Computed values

HSE06+D3 predicts that CHBr3 [P63] (at 3 GPa) has a calculated minimum direct band gap of 4.929 eV.
rMS-RPBEl gives BaAuAl [Pnma] (remark: doubtful: it includes the strain energy of another functional's geometry) an E_form of -0.58 eV/atom.
PBEsol gives Zn7MgTe8 [I-42m] a mean atomic volume of 28.6 Å³ per atom.
MEAM (force field) gives NiTi [P-3] (-2% biaxial strain in the (0001) plane) an elastic strain energy of 8.043 meV per atom and a mean in-plane stress σ_∥ (positive = tensile) of -4.682 GPa.